r²SCAN gives C migration by the interstitial mechanism in Au [Fm-3m] (at the highest saddle for diffusion in three dimensions, C next to 3 Au) a partial charge on carbon from Bader analysis of -0.37 e and a V_Bader(C) of 8.5 Å^3.

LAK on r2SCAN geometries gives an In atom (bonded to 6 O at 2.01 to 2.37 Å) in amorphous In-Ga-Zn oxide (In:Ga:Zn = 2:3:1) (defect-free, quenched sample 6) (remark: such values missed their lab check, which had only other elements; a learned potential made the glass) a C_Q(¹¹⁵In) of -307 MHz.

HSE06 predicts that a B-on-Si substitution complexed with a Be-on-Si substitution in 4H-silicon carbide [P6_3mc] (4H polytype, charge 0, spin 1/2, on the hexagonal site of Si and the hexagonal site of Si, about C1 symmetry, nucleus: Be with 3 C at 1.77 to 1.82 Å, part of the defect, 1.82 Å from the atom with the most spin) (remark: the cell is far too small for this state) has a ⁹Be hyperfine eigenvalue with the smallest magnitude of 0.28 MHz, a principal ⁹Be hyperfine coupling of middle magnitude of 2.13 MHz and a largest-magnitude principal ⁹Be hyperfine value of 2.62 MHz.

r2SCAN on r2SCAN+rVV10 geometries gives a C atom (in C8H21N2Si; bonded to 3 H and C; one of 4 alike) of reacted SiH2(NEt2)2 (split into C8H21N2Si (on Cu and O) and H (on Cu)) on pristine Cu2O (111) facet (coverage 0.81 per nm²) (remark: another termination may be more stable; the surface is metastable, as it has a lower form; includes a rearrangement of the slab; other products may be lower) a ground-state Bader charge of C of 0.00 e, a Q_Bader of C (final state, incl. core-hole charge) of -1.10 e, an adsorbate Bader electron gain in the core-hole state (overstates charge transfer) of 0.14 and a spread of the C 1s initial-state shifts across like atoms (highest minus lowest) of 0.31 eV.

HISS gives C on O's site with added H near the interface of amorphous HfO2 on amorphous InGa3Zn2O8 (6.8 Å into the amorphous InGa3Zn2O8 from interface 2) (remark: one site in one model; includes a wider rearrangement of the stack; not checked against measurements) a dissociation energy for release of a free H atom, defect charge q = +2 in both initial and final states of 1.69 eV, a dissociation energy for release of a free H atom, defect charge q = +1 in both initial and final states of 4.40 eV, a dissociation energy for release of a free H atom, defect charge q = 0 in both initial and final states of 3.39 eV, a dissociation energy for release of a free H atom, defect charge q = -1 in both initial and final states of 4.23 eV and a binding energy of H relative to a free H atom (positive if bound), Fermi level at the CBM of amorphous InGa3Zn2O8 of 3.67 eV.

PBEsol on rescaled r2SCAN geometries gives cleavage along the (010) plane of zirconia [P2_1/c] (baddeleyite structure, axes a < b < c, β = 99°, cut between atomic planes 0.08 Å apart, with O outermost on both sides) (remark: not checked against measurements; may depend on the slab's thickness; the slab may have begun to change phase, so it may depend on the thickness) a Griffith work of fracture after relaxation in a 1×1 in-plane cell (both fracture surfaces together) of 2.81 J m⁻².

r2SCAN+rVV10 gives the band of the rock of CH3 bonded to Si (the highest in wavenumber of 3 such; 3 modes per cell) at the reacting site before the step O-SiMe3* + WF6 → O-WF5* + SiMe3F (earlier: SiMe3(NMe2) binds at O-H and loses NMe2 as HNMe2) on α-cristobalite SiO2(101) with 4.9 single silanols per nm² (1.6 nm² cell) a share of the assigned vibration in the band of 68 %.

LC-ωPBE-D3(BJ)/SMD//B3LYP-D4 gives the combined attack of H3PO4(aq) and H3O⁺(aq) that cleaves the Si–N bond in silicon nitride modeled as the cluster Si(NHSiH3)2(NH2)-NHSiH3 (3 further explicit waters, etchant at 1 mol/L, its parts already together, associative path) (remark: this method missed its lab check) a G_rel of the product complex (25 °C, reference: infinitely separated reactants) of -80.2 kJ mol⁻¹.

harmonic transition-state theory on rev-vdW-DF2 predicts that the reaction Al(C2H5)2(EtCp)* → Al(C2H5)2* + (EtCp)* on Al-terminated Ni2Al3(10-11) (remark: this method missed its lab check on barriers) has a log10 of the reverse rate coefficient in s⁻¹ per surface site at 300 °C, for unit coverages of the reacting species of 8.7 and a log10 of the reaction probability per incident gas molecule at 300 °C of 0.0.

LDA on PBEsol geometries predicts that randomly placed Mg atoms on Rh sites in Rh [Fm-3m] (2.9 per 100 lattice sites) has a Fermi-level DOS per atom of 1.2 states/(eV atom).

RPBE ΔSCF on r2SCAN+rVV10 geometries predicts that a C atom (in C2H5Ga; bonded to 2 H, C and Ga) of reacted GaEt3 (split into C2H5Ga (on Ir) and 2 × C2H5 (on Ir)) on clean (111) surface of iridium (coverage 0.98 per nm²) (remark: its lab check passed, but had no case like this; other products may be lower) has a C 1s binding energy (referenced to the Fermi level, calibrated to one measured line) of 283.75 eV.

r²SCAN predicts that lead-doped 4H-SiC (P6_3mc) containing 1.3×10²¹ cm⁻³ of substitutional Pb_C (2.78% of that sublattice) (periodic array of neutral dopants, site beside 4 Si (hexagonal), at the undoped r2SCAN lattice, site symmetry 3m, no spin-orbit coupling) (remark: the same calculation in HSE06 missed its lab check; another form is close in energy, and other methods may prefer it; other states lie between the host-like edges) has a computed ΔEg on doping (host-like band edges) of 0.148 eV.

PW6B95-D3(BJ)//ωB97X-D3(BJ) predicts that the isolated-molecule (gas-phase) reaction Hf(N(CH3)2)4 + HCOOH → Hf(N(CH3)2)3(HCOO) + HN(CH3)2 (remark: the same calculation in ωB97M-V missed its lab check on transition metals' reaction enthalpies) has a 298 K reaction enthalpy of -109.9 kJ mol⁻¹.

HSE06 ΔSCF on r2SCAN+rVV10 geometries predicts that a Si atom (in a molecule with no bond to the surface; bonded to 3 H and N; one of 3 alike) of intact adsorbed trisilylamine on am-Al2O3 with a surface OH concentration of 7.2 per nm² (coverage 0.90 per nm²) (remark: not checked against measurements; one small patch, and a learned potential made the glass; the surface is metastable, as it has a lower form) has a Si 2p3/2 XPS chemical shift vs. the Si atom bonded to 3 H and N in the free SiH3(NSi2H6) molecule of -1.29 eV.

HSE06 gives Cr on Zn's site in wurtzite ZnO [P63mc] (charge +1, 3 unpaired electrons) an on-site force constant of Cr along the softest direction of 17.0 eV/Å², a middle eigenvalue of the on-site force-constant matrix of Cr of 17.5 eV/Å² and an on-site IFC of Cr (stiffest axis) of 23.0 eV/Å².

ωB97X-D3(BJ) gives the gas-phase ligand exchange SiH2Cl2 + SiH4 → SiH3Cl + SiH3Cl an entropy of activation at 298 K with respect to the free reactants (singlet channel, 1 bar standard state) of -130.1 J/(mol K) and a change in zero-point energy on going from the free reactants to the singlet transition state of 7.2 kJ mol⁻¹.

r2SCAN+rVV10 predicts that HfO2 in the polar orthorhombic Pca2_1 structure with La replacing 12.5% and Si replacing 6.25% of the cations, charge-balanced by vacancies on 3.12% of the O sites (stress-free, one quasi-random Hf26La4Si2O62 cell) has an ECN of O of 2.9 and an average bond length lav of O of 2.071 angstrom.

optB86b-vdW on r2SCAN geometries gives a Nb-on-Si substitution in ruthenium monosilicide [Pm-3m] (remark: not checked against measurements; may not be converged with the cell's size) a dissolution energy of Nb with elemental bulk Nb and Si as reference states of 1.03 eV.

harmonic transition-state theory on rev-vdW-DF2 gives Al(CH3)3* + WBr5* → Al(CH3)3Br* + WBr4* on W(110) (remark: this method missed its lab check on barriers; a bond is so stretched that an adsorbate may be little more than its pieces; only an estimate, as no saddle converged) a log10 of the reverse rate coefficient in s⁻¹ per surface site at 300 °C, for unit coverages of the reacting species of 2.2.

r2SCAN+rVV10 predicts that the reaction O(surface) + 2 HBr(g) → 2 Br(surface) + H2O(g) on hexagonal La2O3(0001), originally bare, after O-to-Br substitution of 0.8 O per nm² at 2 Br per replaced O (1.20 nm² cell) (remark: not checked against measurements) has a coverage-averaged reaction energy, 0 → this coverage of -2.85 eV.

binary-encounter-Bethe (BEB) theory on Hartree-Fock orbitals with an ωB97M-V threshold gives gaseous SiMe3(OMe) (name: methoxytrimethylsilane) (remark: this method missed its lab check) a maximum of the total ionization cross section σ_ion(E) for electron collisions of 15.9 Å².

optB88-vdW//rev-vdW-DF2 predicts that Ru(CH2CHCHCH2)(PhEt) adsorbed on Ru(0001) precovered with 7.5 O per nm² (1.59 nm² cell, PhEt: ethylbenzene) (remark: the same calculation in rev-vdW-DF2 missed its lab check on clean surfaces; an adsorbate's ring lies on the surface, and has nearly left its metal; an adsorbed state may be short-lived) has an adsorption energy ΔE_ads (exothermic negative) of -2.41 eV.

ωB97M-V/SMD//B3LYP-D4 gives the aqueous reaction H2O2 + Zn(OH)(TeH)(H2O)2 → H2O + Zn(OH)(OTeH)(H2O)2 (undissociated molecules at 1 mol/L in pure water, no explicit solvent) (remark: checked against only a few measurements) a Gibbs free energy of reaction at 25 °C of -185.2 kJ mol⁻¹ and a reaction electronic energy of -201.5 kJ mol⁻¹.

r²SCAN predicts that an O atom (bonded to 2 Ga and 1 Zn; 3.23 Å from the defect) at an O vacancy holding two H (charge +2; as one H on metal and a hydroxyl; the missing O was bonded to 3 Ga and 1 Zn; nearest metals Ga at 1.8 Å, Ga at 2.0 Å, Ga at 2.4 Å, Zn at 2.7 Å and Ga at 3.5 Å) in amorphous oxide with a metal composition of In:Ga:Zn = 1:4:1 (remark: such values missed their lab check; a learned potential made the glass; the sign means little, as η is near 1) has a C_Q(¹⁷O) of 3.79 MHz and a η (EFG) of 0.93.

r2SCAN+rVV10 predicts that the TiN(100) surface carrying 11.2 adsorbed sulfur atoms per nm², with no adsorbates beforehand (0.71 nm² cell) (remark: a rebuilt layer, which a real surface needn't reach) has a back bonds broken per computational cell of 16.

DD-PBE0 on HSE06 geometries predicts that La on Hf's site next to interstitial Li in monoclinic HfO2 [P21/c] (charge +2, spin 1, about C1 symmetry, nucleus: Hf with 7 O at 2.04 to 2.20 Å and 1 Li at 2.51 Å, 2.08 Å from the atom with the most spin) (remark: the isotropic part lacks core polarization) has an isotropic component of the ¹⁷⁷Hf hyperfine tensor of -11.3 MHz and a dipolar ¹⁷⁷Hf hyperfine coupling constant T (A∥ = a_iso + 2T) of 0.38 MHz.

PBEsol ΔSCF on r2SCAN+rVV10 geometries predicts that a surface Ta atom (bonded to 5 N, and to Pt of the adsorbate; 0.5 Å below the adsorbate-free surface's top heavy atom) beside intact adsorbed Pt(MeCp)Me3 on clean c-TaN(100) with a distorted structure (coverage 0.65 per nm²) (remark: its lab check passed, but had no case like this; the thin slab distorts; the surface is metastable, as it has a lower form; partly dissociated, with a bond stretched by over 18%; the slab is probably too thin, so it may be 0.4 eV off) has a binding energy offset of the tantalum 4f7/2 photoemission peak from the substrate's own peak of 0.02 eV.

HSE06 gives an Al substitutional complexed with the H interstitial in diamond (carbon) (net spin 0 μB at charge 0 and 1 μB at charge -1) (remark: the pair isn't bound at some charges; such energies were too low in their lab check) a vertical photoionization energy for electron emission from charge state -1 of 2.73 eV and an Eem^vert (h⁺ capture, initial q = -1) of 2.57 eV.

binary-encounter-Bethe (BEB) theory on G0W0 levels//ωB97X-D3(BJ) gives gaseous FeH2(CO) (name: carbonyldihydridoiron) (remark: not checked against measurements; a ground state's spin is unsure) a total electron-impact ionization cross section at 10 eV of 0.0978 Å², a total electron-impact ionization cross section at 12 eV of 0.578 Å², a total electron-impact ionization cross section at 15 eV of 1.45 Å², a total electron-impact ionization cross section at 20 eV of 2.83 Å², a total electron-impact ionization cross section at 30 eV of 5.03 Å² and a total electron-impact ionization cross section at 50 eV of 6.92 Å².

HSE06 on r2SCAN geometries predicts that an O atom (bonded to 1 Ga and 3 Zn; 2.44 Å from the defect) at an O vacancy with one H 2.4 Å away (charge -1; as H on metal; the missing O was bonded to 3 In and 1 Ga; the metals nearest to the vacant site are Ga at 1.4 Å, In at 1.9 Å, In at 2.1 Å, In at 2.5 Å and Ga at 3.4 Å) in InGaZnO4 with an amorphous structure (remark: such values missed their lab check; a learned potential made the glass; it may ionize in a larger cell; metals trap two of the electrons, and in HSE06 such forms are almost never as stable as charge +1) has a C_Q(¹⁷O) of -3.44 MHz.

HSE06-D3(BJ)//r2SCAN+rVV10 predicts that the etch step I(g) → I (on its neighbour Si and a further Si), with the surface's Si-Si parted (the first reaction of I• near the Si-Si back bond of (*Si)2(*SiH)SiI) on silicon (100)-(2×1) with a single hydrogen on each dimer atom (1.18 nm² cell) (remark: this method missed its lab check on barriers; a barrierless path may exist; a lower path may exist; another bond may react more easily; semilocal DFT tends to lower or remove radicals' barriers; the gas has taken charge in one state, which semilocal DFT tends to put too low; the saddle may be that of another motion) has an activation barrier relative to the adsorbed state of 0.21 eV.

RPBE predicts that Bi cluster with 3 atoms on Al(111) (lowest form found, unreacted with the surface) (remark: the same calculation in r2SCAN+rVV10 missed its lab check) has a cluster binding energy per atom vs. separated adatoms on the surface (positive = bound) of -0.14 eV, an E_(N−1) + E1 − EN (adsorbed clusters and isolated adatom) of -0.19 eV and a per-atom atomisation energy of the adsorbed cluster into gas-phase atoms, leaving the clean slab of 2.38 eV.